## AgAuCu<sub>4</sub>I<sub>4</sub>Br<sub>4</sub> (Imm2, no. 44)
BLYP results
density of states within about 0.4 eV of the Fermi energy: 0.781 states/eV per atom

## CoTeI, neutral antisite Te on the I sublattice in a sheet, 36-atom host supercell
WC results
remark: doubtful
vacuum work function: 4.89 eV

## chalcopyrite CuBSe<sub>2</sub>, Te replacing Cu, 1 out of 10
PBEsol results
computed max. energy gap near E<sub>F</sub>: 0.761 eV
computed highest occupied to lowest unoccupied eigenvalue gap: 0.066 eV

## Fe-Rh compound FeRh<sub>4</sub> (I4/mmm, no. 139)
r2SCAN results
remark: not the ground state
magnetization M: 0.77 μB/atom